Simulation summary

compound; case; theory; remark; segregation energy from its most stable site in bulk CuAl2 (negative if bound) (mean per solute atom) [eV]
O at the asymmetric 31° grain boundary (-5 -3 4)/(-3 2 1) in θ-CuAl2; lowest arrangement found, 3.63 solute atoms per nm²; RPBE; "not checked against measurements; the solute changed the boundary's structure"; -0.32